PBEsol gives Nb<sub>2</sub>MoN<sub>3</sub> (niobium molybdenum nitride) (P-6m2, #187) a phonon resistivity ρ<sub>ph</sub> perpendicular to c at T = 300 K of 39.06 micro-ohm cm, a phonon-limited resistivity along the c axis at 300 K of 55.62 micro-ohm cm, a λ<sub>e</sub>-ph of 0.884 and a conduction-electron mean free path at 300 K of 4.226 nm.